Simulation summary

Task: estimate the r2SCAN result for a neutral vacancy on the O sublattice (VO) (next to 2 Be) in Cs2BeO2 [C2/m, No. 12] (30 atoms per supercell).
Answer: mean outward displacement of first-shell atoms from the defect site 0.244 Å and maximum host-atom displacement Δr_max 0.340 Å

Task: estimate the MEAM (force field) result for a (100) slab of Fe3Ni2 [Pmna, No. 53] (t_film = 8.0 Å).
Answer: surface energy 2.07 J/m2

Q: What does BLYP give for the (100) surface of Cd4HgSSe4 [Imm2] (8.6 Å film)?
A: The electron affinity is 4.11 eV.

Q: What does PBEsol give for a (100) slab of BaAu2AgGa [I-4m2, No. 119] (t_film = 8.9 Å)?
A: The surface energy is 0.79 J/m2.